Crystal; Space group; Case; Functional; Remark; Result
GaInPAs; Pm; -; MACE-MPA-0 (machine-learned potential); -; V/N 25.3 A^3/atom
MoS2 (molybdenum disulphide); -; freestanding sheet, 2L, θ = 180°, S atop Mo; DFT-HSE06; -; calculated minimum direct band gap 2.364 eV
AlGaIn2Sb2As2; P-4m2; periodic 4/4 multilayer; DFT-r2SCAN; -; V/N 28.6 A^3/atom
WNbSe2Te2; P3m1; -; DFT-PBE; doubtful; density of electronic states g(E) within roughly 0.4 eV on either side of the Fermi level 0.453 states/eV per atom
Bi2SSe2; -; freestanding sheet, bilayer, parallel stacking, Se over Bi; PBE+D3(BJ); -; EA 5.01 eV
WSSe; -; freestanding sheet, 2L, θ = 180°, Se atop S; r2SCAN+rVV10; doubtful; EA 4.75 eV
NbTaV2O8; P-4m2; periodic 2/2 multilayer; DFT-r2SCAN; -; "density of electronic states g(E) within roughly 0.4 eV on either side of the Fermi level 0.273 states/eV per atom; spin polarization near the Fermi level 87.14 %; highest spin moment of any atom 1.860 μB"
SnCsClIBr; P4/mmm; periodic 1/1 multilayer; DFT-PBE; -; calculated band-gap energy 0.44 eV